Simulation summary

When a surface As atom (bonded to H and 3 Ga; 0.4 Å below the adsorbate-free surface's top heavy atom) beside the adsorbed product of the step H2O → OH* + H* (H2O dissociates at a bond to H) on GaAs(110) (clean surface) (surface coverage 0.74 nm⁻²) is calculated with r²SCAN on r²SCAN+rVV10 geometries (remark: the product may have lower forms), the Bader charge of As (ground state) is -0.28 e and the Bader charge of As (with the core hole, counting its charge) is -0.37 e. We ran r2SCAN on beryllium replacing gallium adjacent to arsenic replacing nitrogen (Be_Ga–As_N) in wurtzite gallium nitride (P6₃mc, no. 186) (charge +1, atom: As with 1 Be at 2.21 Å, 1 N at 2.22 Å and 3 Ga at 2.30 to 2.50 Å, part of the defect) and found that its Bader charge of As (ground state) is -0.48 e.